First-principles data

Crystal; Symmetry; Case; Functional; Mean electron effective mass [m_e]
LaBi2O4Cl; P4/mmm, no. 123; (001)-plane biaxial strain: +0.5%; PBEsol+D3(BJ)-ATM; 0.26